Calculated properties

| crystal | space group | method | result |
|---|---|---|---|
| monoclinic Br5 K2 V1 | C2, no. 5 | r2SCAN+U+rVV10 | shortest V–Br bond length 2.40 Å; shortest K–Br bond length 3.22 Å |
| hexagonal Mo1 Se4 V1 | P-6m2, no. 187 | r2SCAN+rVV10 | shortest V–Se bond length 2.49 Å; shortest Mo–Se bond length 2.53 Å |
| monoclinic Ga3 Rh4 Zr2 | C2/m, no. 12 | r2SCAN | dNN(Ga–Ga) 2.48 Å; shortest Rh–Ga bond length 2.63 Å; shortest Zr–Rh bond length 2.70 Å |
| tetragonal Hf2 Pd2 Sn1 | P4/mbm, no. 127 | r2SCAN | dNN(Pd–Pd) 2.71 Å; shortest Hf–Pd bond length 2.73 Å; shortest Pd–Sn bond length 2.91 Å |
| triclinic C9H11N3O3S2 | P-1, no. 2 | r2SCAN+rVV10 | shortest H–N bond length 1.03 Å; shortest C–H bond length 1.08 Å; shortest C–N bond length 1.34 Å; shortest O–S bond length 1.44 Å |
| orthorhombic Hf1 Nb1 Ta2 | Immm, no. 71 | r2SCAN | shortest Ta–Nb bond length 2.79 Å; shortest Hf–Nb bond length 2.93 Å |
| orthorhombic Cu5 Fe1 | Amm2, no. 38 | r2SCAN | dNN(Cu–Cu) 2.49 Å; dNN(Fe–Fe) 2.49 Å |
| monoclinic Al1 Bi1 Se2 | C2/c, no. 15 | r2SCAN+rVV10 | shortest Al–Se bond length 2.51 Å; shortest Bi–Se bond length 2.90 Å |
| rhombohedral In2 Mg1 Zn1 | R-3m, no. 166 | r2SCAN | shortest Zn–In bond length 2.85 Å; shortest Mg–In bond length 3.07 Å |
| tetragonal Al4 Pt3 Sr2 Zn1 | P-4m2, no. 115 | r2SCAN | shortest Pt–Al bond length 2.55 Å; shortest Zn–Al bond length 2.55 Å; shortest Sr–Al bond length 3.33 Å |
| tetragonal V(CO3)2 (vanadium(IV) carbonate) | I-42d, no. 122 | r2SCAN+U | shortest C–O bond length 1.27 Å; shortest V–O bond length 1.86 Å |
| orthorhombic Ag1 Cr1 Se3 Sn1 | Cmcm, no. 63 | r2SCAN | shortest Ag–Se bond length 2.53 Å; shortest Cr–Se bond length 2.55 Å; shortest Sn–Se bond length 2.71 Å |
| orthorhombic Al3 Cr1 V4 | Pmmm, no. 47 | r2SCAN | shortest V–Al bond length 2.63 Å; dNN(Al–Al) 2.65 Å; shortest Cr–Al bond length 2.65 Å; dNN(V–V) 2.65 Å |
| rhombohedral Hf1 Mg4 N8 Ta3 | R-3m, no. 166 | r2SCAN | shortest Ta–N bond length 2.16 Å; shortest Hf–N bond length 2.19 Å; shortest Mg–N bond length 2.20 Å |
| tetragonal Hf1 Ru1 Ti2 | P4/mmm, no. 123 | r2SCAN | shortest Ti–Ru bond length 2.65 Å; shortest Hf–Ti bond length 2.98 Å |
| tetragonal Ag3 Sc1 Y2 | P4/mmm, no. 123 | r2SCAN | shortest Sc–Ag bond length 2.97 Å; shortest Y–Ag bond length 3.12 Å |
| orthorhombic Co1 Nb5 | Cmmm, no. 65 | r2SCAN | shortest Nb–Co bond length 2.72 Å; dNN(Nb–Nb) 2.76 Å |
| triclinic C16H20Gd2O20S2 | P-1, no. 2 | r2SCAN+rVV10 | shortest H–O bond length 0.97 Å; shortest H–C bond length 1.08 Å; shortest C–O bond length 1.25 Å; dNN(C–C) 1.39 Å; shortest O–S bond length 1.45 Å; shortest Gd–O bond length 2.34 Å |
| rhombohedral La2 Mg9 Y1 | R-3m, no. 166 | r2SCAN | dNN(Mg–Mg) 3.00 Å; shortest Y–Mg bond length 3.52 Å; shortest La–Mg bond length 3.57 Å |
| tetragonal Ba1 Mg2 Sr1 | P4/mmm, no. 123 | r2SCAN | shortest Sr–Mg bond length 3.62 Å; shortest Ba–Mg bond length 3.80 Å |
| rhombohedral In3 Se4 | R-3m, no. 166 | r2SCAN+rVV10 | shortest In–Se bond length 2.65 Å |
| monoclinic Co1 La4 Zn1 | P2_1/m, no. 11 | r2SCAN | shortest La–Co bond length 2.61 Å; shortest La–Zn bond length 3.05 Å |
| monoclinic La1 Sc1 Te4 Y2 | P2/m, no. 10 | r2SCAN+rVV10 | shortest Y–Te bond length 3.02 Å; shortest Sc–Te bond length 3.03 Å; shortest La–Te bond length 3.15 Å |
| orthorhombic Er2 Ni3 Si5 | Ibam, no. 72 | r2SCAN | shortest Ni–Si bond length 2.25 Å; shortest Er–Si bond length 2.83 Å |